DFT results

We ran HSE06@PBE on barium tungstate(110) [I4_1/amd] (11.3 Å thick film) and found that its ionization potential (IP) is 8.23 eV. We ran r²SCAN on Ga2AlAs3(010) [Imm2] (12.1 Å thick film) and found that its ionization potential (IP) is 5.37 eV. We ran GGA-PBEsol on GeSi2N4(010) [P2_1/m] (7.4 Å thick film) and found that its ionization potential (IP) is 5.87 eV. We ran GGA-PBE on TiSiC2(11-20) [P3m1] (9.7 Å thick film) and found that its ionization potential (IP) is 4.23 eV. We ran GGA-PBE on magnesium metasilicate(100) [C2/m] (12.6 Å thick film) and found that its ionization potential (IP) is 7.70 eV. We ran HSE06@PBE on a 2D sheet of ordered InSe0.5S0.5 [Cm] (1L nanosheet) (remark: doubtful) and found that its ionization potential (IP) is 6.60 eV. When a (100) film of HfO2 (about 8 Å thick, with Se for the outermost O) is calculated with HSE06@PBE, the ionization potential (IP) is 6.09 eV. When a 2D sheet of Sn2GeSe6 [P-31m] (2 monolayers) is calculated with PBEsol+D3(BJ), the ionization potential (IP) is 5.71 eV. When tantalum pentoxide(010) [Cmmm] (19.5 Å thick film) is calculated with GGA-PBE, the ionization potential (IP) is 5.58 eV. We ran PBE0@PBE on ordered Ge0.25Si0.75(11-20) [P3m1] (H-passivated thin film, t = 7.8 Å) and found that its ionization potential (IP) is 5.54 eV. When the (110) surface of BN [F-43m] (11.5 Å film) is calculated with r²SCAN, the ionization potential (IP) is 6.92 eV. We ran PBE+D2 on a 2D sheet of β-zirconium nitride chloride (2 monolayers) and found that its ionization potential (IP) is 6.60 eV.